Simulation summary

Hf2LaF11 (Ibam) was studied in r²SCAN, where its per-axis rms displacement of La atoms from equilibrium at 298 K equals 0.071 angstrom, its per-axis rms displacement of Hf atoms from equilibrium at 298 K equals 0.069 angstrom and its per-axis rms displacement of F atoms from equilibrium at 298 K equals 0.140 angstrom.
Within r²SCAN, CuCd2(PO4)2 (P-1) is found to have a per-axis rms displacement of Cu atoms from equilibrium at 298 K of 0.088 angstrom, a per-axis rms displacement of Cd atoms from equilibrium at 298 K of 0.095 angstrom, a per-axis rms displacement of P atoms from equilibrium at 298 K of 0.079 angstrom and a per-axis rms displacement of O atoms from equilibrium at 298 K of 0.102 angstrom.
Within r2SCAN+U+rVV10, WCl3 (P1) is found to have a per-axis rms displacement of W atoms from equilibrium at 298 K of 0.112 angstrom and a per-axis rms displacement of Cl atoms from equilibrium at 298 K of 0.138 angstrom.
Within r2SCAN+rVV10, Bi2OF4 (C2/c) is found to have a per-axis rms displacement of Bi atoms from equilibrium at 298 K of 0.089 angstrom, a per-axis rms displacement of O atoms from equilibrium at 298 K of 0.089 angstrom and a per-axis rms displacement of F atoms from equilibrium at 298 K of 0.122 angstrom.
VTi3N4 (Pm-3m) was studied in r²SCAN, where its per-axis rms displacement of Ti atoms from equilibrium at 298 K equals 0.057 angstrom, its per-axis rms displacement of V atoms from equilibrium at 298 K equals 0.057 angstrom and its per-axis rms displacement of N atoms from equilibrium at 298 K equals 0.056 angstrom.
Within r²SCAN, Cu3PSe4 (I-42m) is found to have a per-axis rms displacement of Cu atoms from equilibrium at 298 K of 0.130 angstrom, a per-axis rms displacement of P atoms from equilibrium at 298 K of 0.088 angstrom and a per-axis rms displacement of Se atoms from equilibrium at 298 K of 0.099 angstrom.
Within r²SCAN, CsYSe2O6 (Pa-3) is found to have a per-axis rms displacement of Cs atoms from equilibrium at 298 K of 0.138 angstrom, a per-axis rms displacement of Y atoms from equilibrium at 298 K of 0.087 angstrom, a per-axis rms displacement of Se atoms from equilibrium at 298 K of 0.092 angstrom and a per-axis rms displacement of O atoms from equilibrium at 298 K of 0.129 angstrom.
NiMgLa2O6 (R-3) was studied in r2SCAN+U, where its per-axis rms displacement of La atoms from equilibrium at 298 K equals 0.071 angstrom, its per-axis rms displacement of Mg atoms from equilibrium at 298 K equals 0.066 angstrom, its per-axis rms displacement of Ni atoms from equilibrium at 298 K equals 0.051 angstrom and its per-axis rms displacement of O atoms from equilibrium at 298 K equals 0.088 angstrom.
β-GeSe2 (P21/c) was studied in r2SCAN+rVV10, where its per-axis rms displacement of Ge atoms from equilibrium at 298 K equals 0.143 angstrom and its per-axis rms displacement of Se atoms from equilibrium at 298 K equals 0.168 angstrom.
Within r²SCAN, Pd3Te2 (Cmcm) is found to have a per-axis rms displacement of Pd atoms from equilibrium at 298 K of 0.113 angstrom and a per-axis rms displacement of Te atoms from equilibrium at 298 K of 0.100 angstrom.
KNdS2O8 (P-1) was studied in r²SCAN, where its per-axis rms displacement of K atoms from equilibrium at 298 K equals 0.131 angstrom, its per-axis rms displacement of Nd atoms from equilibrium at 298 K equals 0.101 angstrom, its per-axis rms displacement of S atoms from equilibrium at 298 K equals 0.090 angstrom and its per-axis rms displacement of O atoms from equilibrium at 298 K equals 0.120 angstrom.
Fe3V2Ge2 (R3m) was studied in r²SCAN, where its per-axis rms displacement of V atoms from equilibrium at 298 K equals 0.058 angstrom, its per-axis rms displacement of Fe atoms from equilibrium at 298 K equals 0.054 angstrom and its per-axis rms displacement of Ge atoms from equilibrium at 298 K equals 0.059 angstrom.
Within r2SCAN+rVV10, SrBa4Te5 (R-3m) is found to have a per-axis rms displacement of Ba atoms from equilibrium at 298 K of 0.110 angstrom, a per-axis rms displacement of Sr atoms from equilibrium at 298 K of 0.112 angstrom and a per-axis rms displacement of Te atoms from equilibrium at 298 K of 0.110 angstrom.
Within r²SCAN, AlGaCu2S4 (I-42m) is found to have a per-axis rms displacement of Cu atoms from equilibrium at 298 K of 0.117 angstrom, a per-axis rms displacement of Ga atoms from equilibrium at 298 K of 0.089 angstrom, a per-axis rms displacement of Al atoms from equilibrium at 298 K of 0.088 angstrom and a per-axis rms displacement of S atoms from equilibrium at 298 K of 0.087 angstrom.
Bi2Co2NbSc (Pmn2_1) was studied in r²SCAN, where its per-axis rms displacement of Sc atoms from equilibrium at 298 K equals 0.076 angstrom, its per-axis rms displacement of Nb atoms from equilibrium at 298 K equals 0.065 angstrom, its per-axis rms displacement of Co atoms from equilibrium at 298 K equals 0.069 angstrom and its per-axis rms displacement of Bi atoms from equilibrium at 298 K equals 0.067 angstrom.
Within r²SCAN, InZnBiS4 (Imma) is found to have a per-axis rms displacement of Bi atoms from equilibrium at 298 K of 0.113 angstrom, a per-axis rms displacement of Zn atoms from equilibrium at 298 K of 0.114 angstrom, a per-axis rms displacement of In atoms from equilibrium at 298 K of 0.113 angstrom and a per-axis rms displacement of S atoms from equilibrium at 298 K of 0.100 angstrom.
ZnPt5As (P4/mmm) was studied in r²SCAN, where its per-axis rms displacement of Pt atoms from equilibrium at 298 K equals 0.083 angstrom, its per-axis rms displacement of Zn atoms from equilibrium at 298 K equals 0.094 angstrom and its per-axis rms displacement of As atoms from equilibrium at 298 K equals 0.080 angstrom.
MoCa6O8 (I4/mmm) was studied in r2SCAN+U, where its per-axis rms displacement of Ca atoms from equilibrium at 298 K equals 0.074 angstrom, its per-axis rms displacement of Mo atoms from equilibrium at 298 K equals 0.057 angstrom and its per-axis rms displacement of O atoms from equilibrium at 298 K equals 0.075 angstrom.
CuAl2-type In2Ag was studied in r²SCAN, where its per-axis rms displacement of Ag atoms from equilibrium at 298 K equals 0.136 angstrom and its per-axis rms displacement of In atoms from equilibrium at 298 K equals 0.149 angstrom.
Within r2SCAN+U, MnCuTeO6 (P4_2nm) is found to have a per-axis rms displacement of Cu atoms from equilibrium at 298 K of 0.063 angstrom, a per-axis rms displacement of Mn atoms from equilibrium at 298 K of 0.058 angstrom, a per-axis rms displacement of Te atoms from equilibrium at 298 K of 0.053 angstrom and a per-axis rms displacement of O atoms from equilibrium at 298 K of 0.077 angstrom.
CrPrGe3 (P6_3/mmc) was studied in r²SCAN, where its per-axis rms displacement of Pr atoms from equilibrium at 298 K equals 0.092 angstrom, its per-axis rms displacement of Cr atoms from equilibrium at 298 K equals 0.081 angstrom and its per-axis rms displacement of Ge atoms from equilibrium at 298 K equals 0.084 angstrom.
Ca2FeAlO5 (Ima2) was studied in r2SCAN+U, where its per-axis rms displacement of Ca atoms from equilibrium at 298 K equals 0.086 angstrom, its per-axis rms displacement of Fe atoms from equilibrium at 298 K equals 0.072 angstrom, its per-axis rms displacement of Al atoms from equilibrium at 298 K equals 0.064 angstrom and its per-axis rms displacement of O atoms from equilibrium at 298 K equals 0.086 angstrom.
RhGaF6 (R-3) was studied in r²SCAN, where its per-axis rms displacement of Ga atoms from equilibrium at 298 K equals 0.068 angstrom, its per-axis rms displacement of Rh atoms from equilibrium at 298 K equals 0.063 angstrom and its per-axis rms displacement of F atoms from equilibrium at 298 K equals 0.093 angstrom.
CoNbGe (Pnma) was studied in r²SCAN, where its per-axis rms displacement of Nb atoms from equilibrium at 298 K equals 0.063 angstrom, its per-axis rms displacement of Co atoms from equilibrium at 298 K equals 0.064 angstrom and its per-axis rms displacement of Ge atoms from equilibrium at 298 K equals 0.063 angstrom.